Q: What does LDA give for WS3 [Cmce]?
A: The hole conductivity effective mass (directional harmonic mean) is 0.449 m_e.

Q: What does HSE06@PBE give for a two-dimensional structure of SnSiS2Se2 (remark: doubtful)?
A: The electron affinity is 5.6 eV.

Q: What does PBE+D3(BJ) give for NaInBr4 [P3m1] (remark: doubtful: the gap is so narrow that the bands may be crossed or inverted)?
A: The calculated direct band gap is 0.122 eV.

Task: estimate the r²SCAN result for Mg2VAs2O9 [I4cm].
Answer: total magnetic moment per atom 0.1 μB per atom